| Crystal | Symmetry | Case | Functional | Remark | Result | experiment |
|---|---|---|---|---|---|---|
| R8 Ge | - | neutral single vacancy (site 1 of 2), (0001) biaxial strain ε = +1%, 32-atom cell, relative to the pure elements | GGA-PBE | - | defect formation energy 1.3 eV | - |
| α-Ti | P63/mmc | (11-20) surface, 5.9 Å film | GGA-PBEsol | - | work function 2.6 eV | Ti (P63/mmc): work function 4.3 eV (typical literature value) |
| orthorhombic Li3PS2Se2 | Fmm2 | neutral selenium-on-sulfur antisite defect, 32-atom cell, chemical potentials of the pure elements | GGA-PBE | - | defect formation energy 0.3 eV | - |
| Cs2SnCl6 | I4/mmm | - | PBE+D3 | - | mean electron mass 0.56 electron masses | - |
| cubic InN | - | neutral vacancy on the nitrogen sublattice, 32-atom cell, In-rich growth conditions | GGA-PBEsol | - | defect formation energy 1.4 eV | - |
| orthorhombic NiCuZn2 intermetallic | Pmmm | neutral vacancy on the nickel sublattice, 32 atoms per supercell | GGA-PBEsol | - | mean outward shift of the defect site's first shell of neighbours -0.014 Å; largest shift of a host atom 0.054 Å | - |
| AgIn | C2/m | (100) surface, 12.2 Å film | DFT-LDA | doubtful | density of states within about 0.2 eV of the Fermi level 0.324 states/eV per atom | - |
| tetragonal CuPt intermetallic | P4/mmm | neutral vacancy on the copper sublattice (next to 12 Cu), 24 atoms per supercell | GGA-PBE | - | density of states within about 0.4 eV of the Fermi level 0.804 states/eV per atom | - |
| trigonal gallium aluminum arsenide (GaAl2As3) | P3m1 | neutral vacancy on the gallium sublattice (site 1 of 2), 36-atom cell, chemical potentials of the pure elements | DFT-LDA | doubtful: it includes the strain energy of another functional's geometry | defect formation energy 3.8 eV | - |
| monoclinic In4AlGaSe3S3 | Cm | - | PBE+D3 | doubtful | mean electron mass 0.31 electron masses | - |
| monoclinic lanthanum yttrium oxide (LaYO3) | Cm | neutral vacancy on the lanthanum sublattice, (10-10)-oriented, in-plane biaxial strain of +4.5%, supercell size 30 atoms | revTPSS | - | net spin moment of the cell 3 μB; largest spin moment on one atom 0.422 μB | - |
| (001)-oriented δ-HfN surface | - | 9.1 Å thick film | GGA-PBE | - | density of states within about 0.2 eV of the Fermi level 0.483 states/eV per atom | - |